DFT results

| Crystal | Space group | Case | Functional | Remark | Result |
|---|---|---|---|---|---|
| ZnF2(110) carrying one additional ZnF2 formula unit | - | reaction Zn(CH3)* + F* + Al(CH3)3(g) → Zn(CH3)2* + AlF(CH3)2(g) at the added Zn atom (originally bonded to 5 F), 1.65 nm² cell | r²SCAN+rVV10 | not checked against measurements; a state may be metastable | reaction energy for uptake of the ligand -0.30 eV |
| a single Mn adatom on Ni(111) | - | - | RPBE | the same calculation in r2SCAN+rVV10 missed its lab check on barriers | lowest hopping diffusion barrier 0.059 eV |
| one Fe atom adsorbed on free-standing monolayer h-BN with a six-atom (one-ring) hole whose 6 rim atoms are each capped by one H | - | - | r²SCAN+rVV10 | this method missed its lab check | maximum binding energy over all sites, relative to the free atom (positive = bound) 0.71 eV; most favourable site energy per Fe atom relative to bulk Fe 4.17 eV; energy at the most stable site relative to an adatom on the pristine sheet -0.32 eV |
| amorphous In-Ga-Zn oxide (In:Ga:Zn = 2:1:2) | - | In atom (bonded to 6 O at 2.09 to 2.63 Å), defect-free, quenched sample 2 | r²SCAN | such values missed their lab check, which had only other elements; a learned potential made the glass | ¹¹⁵In quadrupole coupling C_Q (eQV_zz/h) -270 MHz; quadrupole asymmetry parameter η 0.11 |
| amorphous In-Ga-Zn oxide (In:Ga:Zn = 1:1:2) | - | In atom (bonded to 4 O and 1 H; to 5 O without the defect; 2.07 Å from the defect) at an O vacancy holding one H (charge +1; as H on metal; the missing O was bonded to 1 In, 1 Ga and 1 Zn; nearest metals Ga at 1.6 Å, In at 2.1 Å, Zn at 2.4 Å, Zn at 3.2 Å and Zn at 3.3 Å) | r²SCAN | such values missed their lab check, which had only other elements; a learned potential made the glass | ¹¹⁵In quadrupole coupling C_Q (eQV_zz/h) 305 MHz; quadrupole asymmetry parameter η 0.84 |
| OsAl | Pm-3m | osmium interstitial | RPBE + defect scattering theory | not checked against measurements; a host atom left its site as it relaxed; spin-orbit coupling would change it | residual resistivity per atomic percent in the dilute limit 13.4 μΩ cm per at.% |
| YNi2Ge2 | I4/mmm | - | TASK | not checked against measurements | ρ₀λ product along a (constant mean free path approximation) 12.3 ×10⁻¹⁶ Ω m²; ρ₀λ product along c (constant mean free path approximation) 9.75 ×10⁻¹⁶ Ω m²; orientation-averaged ρ₀λ figure of merit in the constant-mean-free-path approximation 11.3 ×10⁻¹⁶ Ω m² |
| second transition state in the aqueous cleavage of the Si-H bond of Si(OSiH3)3-H (a cluster model of silicon's native oxide) by water (helped by H3PO4) | - | 3 further explicit waters, etchant at 1 mol/L, associative path; at this point: Si-H breaks and 2 H transfers | B3LYP-D4/C-PCM | - | Si–H distance to the leaving group 1.668 Å; imaginary frequency magnitude 918 cm^-1 |
| NiSi | Pnma | free-standing 0.77 nm diameter [100] nanowire, 20 atoms per repeat, as Ni10Si10, 300 K, current along the wire | r²SCAN | not checked against measurements; partly reconstructed from the ideal cut | ballistic conductance for a Fermi level shift of -0.2 eV 2.02 G₀; ballistic conductance for a Fermi level shift of -0.1 eV 1.74 G₀; ballistic conductance for a Fermi level shift of +0.1 eV 2.96 G₀; ballistic conductance for a Fermi level shift of +0.2 eV 2.81 G₀ |
| Si–N bond cleavage by aqueous H2F3⁻ in the silicon nitride cluster model Si(NH2)2(OH)-NHSiH3 | - | 3 further explicit waters, etchant at 1 mol/L, an alternative to the lowest path found, associative path | PBE0-D3(BJ)/SMD//B3LYP-D4 | this method missed its lab check; ωB97M-V's Si-N barriers are far below those from measured etch rates | Gibbs free energy barrier at 25 °C (largest rise from the reactants or any preceding minimum) 48.0 kJ mol⁻¹ |
| H-terminated Ge(111) (one H per surface Ge atom) | - | etch step (*Ge)3GeH + HCl(g) → (*Ge)3GeCl + H2(g) (HCl replacing H), 1.25 nm² cell | HSE06-D3(BJ)//r²SCAN+rVV10 with a CCSD(T) cluster correction | r2SCAN+rVV10 missed its lab check on barriers | barrier height ΔE‡ above the adsorbed pre-reaction complex 1.54 eV; transition-state energy relative to the separated reactants 1.41 eV; backward activation energy Ea,b (adsorbed products as reference) 2.11 eV; max(E_later − E_earlier) over all pairs of states on the reaction pathway, desorption included 1.54 eV |
| Ir | Fm-3m | S migration by the interstitial mechanism, under 1 bar each of H2S and H2, as if the solution stayed dilute and no compound formed | r²SCAN + harmonic transition-state theory | not checked against measurements; the small cell strains the interstitial, raising its energy; the small cell strains the saddle, raising its energy | log₁₀[Φ/(atoms m⁻¹ s⁻¹)] at 100 °C -76.7; log₁₀[Φ/(atoms m⁻¹ s⁻¹)] at 400 °C -33.8; log₁₀[Φ/(atoms m⁻¹ s⁻¹)] at 800 °C -13.8 |
| free-standing (101) slab of tetragonal (P42/nmc) Hf0.5Zr0.5O2 with 5 cation layers | - | indexed on a 3.6 × 3.6 × 5.2 Å cell, Hf and Zr in alternate planes, with 4 × (O replaced by NH) on each face per 45 Å² cell | one-shot HSE06 on r²SCAN+rVV10 orbitals and geometries | not checked against measurements; sensitive to the arrangement of H; the k-mesh can miss a band edge | electron affinity χ referenced to the bulk CBM on the side with the higher vacuum level 0.69 eV; Eea relative to the bulk conduction-band edge (face with the lower vacuum energy) 0.63 eV |
| rock salt-type Al0.75Sc0.25N:In (2.08% of cations) | - | stress-free, one quasi-random Al35Sc12InN48 cell | DFT-LDA | the same calculation in r2SCAN+rVV10 missed its lab check | total energy difference with respect to the wurtzite phase 73.7 meV per formula unit |
| clean (110)-oriented NiAl surface | - | surface Al atom (bonded to 6 Ni and 3 Al, and to Cl and W of the adsorbate; 0.1 Å above the adsorbate-free surface's top heavy atom) beside reacted WCl6 (split into Cl4W (on Al and Ni) and 2 × Cl (on Al and Ni)), coverage 1.08 per nm² | r²SCAN ΔSCF on r²SCAN+rVV10 geometries | its lab check passed, but had no case like this; its calibration, in a metal, may not carry over; other products may be lower | Al 2p3/2 binding energy (referenced to the Fermi level, calibrated to one measured line) 72.92 eV |
| the aqueous cleavage of the Si-N bond of Si(NH2)F2-NHSiH3 (a cluster model of silicon nitride) by HF | - | 3 further explicit waters, etchant at 1 mol/L, associative path | ωB97M-V/SMD//B3LYP-D4 | this method missed its lab check; ωB97M-V's Si-N barriers are far below those from measured etch rates | gas-phase electronic energy component of the Gibbs free energy of activation at 25 °C -25.0 kJ mol⁻¹; solvation part of ΔG_act (continuum model, T = 25 °C) 6.2 kJ mol⁻¹; ZPE contribution to ΔG‡ at 25 °C 4.2 kJ mol⁻¹; thermal enthalpy correction to ΔG‡ (excluding ZPE) at 25 °C -2.2 kJ mol⁻¹; −TΔS contribution to ΔG‡ at 25 °C 55.4 kJ mol⁻¹ |
| gas-phase reaction Ti(MeCp)(OiPr)3 → Ti(MeCp)H(OiPr)2 + Me2CO | - | - | ωB97M-V//PBE0-D3(BJ) | not checked against measurements | one-step activation enthalpy at 298 K 201.3 kJ mol⁻¹; Δ‡G (one step, 298 K, 1 bar) 205 kJ mol⁻¹; Δ‡G (one step, 500 K, 1 bar) 206 kJ mol⁻¹; Δ‡G (one step, 700 K, 1 bar) 206 kJ mol⁻¹ |
| zeta-Nb2O5 | - | chlorine interstitial | r²SCAN with HSE06 band edges | a lower state may be missing; the host's gap is unsure | transition level ε(−1/+1) measured from the VBM 2.68 eV; transition level ε(−1/+1) measured down from the CBM 1.38 eV |
| [VO3Cl]2- (solvent: water) | - | tetrahedral, singlet | ωB97M-V/SMD//B3LYP-D4 with no outer waters | - | orbital energy of the HOMO -9.329 eV; LUMO eigenvalue (state may have diffuse character) 0.884 eV; solvation energy from a continuum solvent model -903.6 kJ mol⁻¹; dipole moment about the center of mass 4.55 D |
| gas-phase electron-impact dissociative ionization OCH2CF3 + e⁻ → HCHO⁺ + CF3 + 2e⁻ | - | parent molecule: 2,2,2-trifluoroethoxyl radical | B2GP-PLYP-D3(BJ)//ωB97X-D3(BJ) | not checked against measurements | Eth (thermochemical, 0 K) 11.56 eV |
| a shorted capacitor of wurtzite AlN (0001) between Ta(110) electrodes | - | 8 cation planes thick, bcc Ta strained to fit the film, abrupt single-domain model, planes counted from the interface that the polarization points away from | r²SCAN+rVV10 | not checked against measurements | polar cation–anion off-centring along the film normal in cation layer 7 0.60 Å; polar cation–anion off-centring along the film normal in cation layer 8 0.63 Å |
| LuSi | Cmcm | 0.2 at.% excess Lu | RPBE + dilute-defect thermodynamics | the same calculation in r2SCAN missed its lab check on diffusion in compounds | Ea^eff (V_Lu, a axis, 300 °C), formation + migration 5.57 eV; total effective activation energy Qa for diffusion parallel to the a axis by the Lu antisite/vacancy defect pair at 300 °C, sum of formation and migration terms 3.12 eV; total effective diffusion barrier (formation + migration) for Lu_i along [100] at 300 °C 5.76 eV; total effective diffusion barrier (formation + migration) for Si_i along [100] at 300 °C 6.08 eV |
| regular Ga-O bonding site near the all-amorphous interface of HfO2 on InGa3Zn2O8 | - | 1.6 Å into the amorphous InGa3Zn2O8 from interface 2, total charge 0, reaction: among the atoms of Ga-O + H2, a step that breaks Ga-O, In-O, In-O, Hf-O, Hf-H and H-H and forms In-H, O-Hf and O-H | r²SCAN | one path at one site in one model; the reactants have a lower arrangement; not checked against measurements | relative energy of the initial state (zero: separated neutral site and H2 gas molecule) 0.85 eV |
| pristine (110) facet of Mo | - | ordered monolayer of the alkyne C20H38 (R-C≡CH → RCC* + ½ H2, R = octadecyl), 4.09 molecules per nm², 2 per cell | r²SCAN+rVV10 on rev-vdW-DF2 geometries | not checked against measurements | grafting energy per molecule from the vapour onto the ungrafted surface (favourable when negative) -5.05 eV; WF of the uncoated surface 4.77 eV |
| N-incorporated SiO2 on Si(110) | - | Si dangling bond (backed by three Si, a centre of the Pb family) (charge -1; 0.6 Å into the Si from the interface; nearest its centre are Si at 0.0 Å, Si at 2.3 Å and Si at 2.4 Å) in a stack | PBEsol on HSE06 geometries | atoms' shifts narrowly missed their lab check; one small model of the interface | defect-induced initial-state Si 2p core-level shift for one atom 0.0 Å from the defect center -1.03 eV; defect-induced initial-state Si 2p core-level shift for one atom 2.3 Å from the defect center -0.53 eV; average initial-state Si 2p BE shift due to the defect for 2 atoms 2.4 Å from its center -0.49 eV; defect-induced initial-state O 1s core-level shift for one atom 3.2 Å from the defect center -0.46 eV; defect-induced initial-state O 1s core-level shift for one atom 3.4 Å from the defect center -0.48 eV; defect-induced initial-state O 1s core-level shift for one atom 3.5 Å from the defect center -0.36 eV |
| clean (0001) surface of ruthenium | - | reaction HfCp2Me2 → C12H15Hf* + H* (by C-H scission; HfCp2Me2 = bis(cyclopentadienyl)dimethylhafnium) at a full inhibitor layer of pyridine (bound by pyridine → pyridine*; 2.5 per nm²), less one molecule per cell,, 1.57 nm² cell, gas at 10 Pa | transition-state theory on r²SCAN+rVV10 | not checked against measurements; with estimated vibrations | log10 of the site-normalised net rate (s⁻¹) at 150 °C, parallel reactions not considered 4.1; log10 of the site-normalised net rate (s⁻¹) at 250 °C, parallel reactions not considered 4.1; log10 of the site-normalised net rate (s⁻¹) at 350 °C, parallel reactions not considered 4.1 |
| fluorine impurity at the CSL Σ5 (210)[001] symmetric tilt boundary in fcc rhodium | - | one solute atom per 0.81 nm² | r²SCAN | not checked against measurements; the host has moments that may be an artifact | free-surface segregation energy, ΔE_seg^FS, relative to substitutional solute in bulk Rh, for the lowest-energy site on either fracture surface (negative = segregation favored) -4.17 eV |
| amorphous InGaZnO4 generated with a cooling rate of 270 K/ps | - | Ga atom (neighbours O at 1.84, 1.86, 2.01 and 2.13 Å; H at 1.65 Å; nearest metal Zn at 3.00 Å; 1.65 Å from the defect) at an O vacancy holding two H (charge +2; as one H on metal and a hydroxyl; the missing O was bonded to 2 In, 1 Ga and 1 Zn; nearest metals Ga at 1.7 Å, Zn at 2.2 Å, In at 2.3 Å, In at 2.3 Å and In at 3.7 Å) | r²SCAN | not checked against measurements; a learned potential made the glass; without the cell's charged background, about 0.2 eV higher per unit of positive charge; with the core hole its sign may differ | initial-state chemical shift of the Ga 1s binding energy from its mean in the defect-free film 0.80 eV; initial-state contribution to the Ga 1s binding energy shift, referenced to the same atom with no defect present 0.94 eV |
| ferroelectric LiTaO3 | R3c | La on Li's site | DD-RSH-CAM | - | shortest La–O separation, defect charge +2 2.26 Å; La dopant offset from the lattice site at q = +2 0.50 Å; shortest La–O separation, defect charge +1 2.26 Å; La dopant offset from the lattice site at q = +1 0.45 Å |
| gas-phase abstraction MoH2Cp2 + OH → MoHCp2 + H2O | - | - | ωB97M-V//ωB97X-D3(BJ) | - | Eckart tunneling coefficient of the highest-lying transition state at 100 °C 1; Eckart tunneling coefficient of the highest-lying transition state at 200 °C 1; Eckart tunneling coefficient of the highest-lying transition state at 300 °C 1; Eckart tunneling coefficient of the highest-lying transition state at 400 °C 1 |
| a-HfO2 with a surface OH coverage of 6.7 per nm² | - | reaction C3H7Cl2Si* + H2O → C3H8Cl2OSi + H* at a full inhibitor layer of trichloro(propyl)silane (bound by Si(nPr)Cl3 + H* → SiC3H7Cl2* + HCl; 2.5 per nm²), 1.19 nm² cell | r²SCAN+rVV10 | this method missed its lab check on layers' densities and losses; one patch of a glass that a learned potential made; other bonds change too | reaction energy from the separated reactants to the adsorbed products 0.49 eV; reaction energy including product desorption, relative to the separated reactants 0.94 eV; by-product desorption energy 0.45 eV |
| gaseous RuHCl2⁺ | - | triplet, cation of: dichlorohydridoruthenium | PBE0-D3(BJ)//ωB97X-D3(BJ) | the singlet is spin-contaminated, so the true gap is probably about twice this | electronic energy of the singlet state with respect to the triplet state 0.28 eV |